Calculated properties

With r2SCAN meta-GGA, we obtain for Al$_9$Sc$_2$Y [P4/mmm, No. 123] (element: H) a mean binding energy of H in the voids of -0.07 eV, a swelling on filling with H of 23.3 % and a H atoms taken up per formula unit of 8.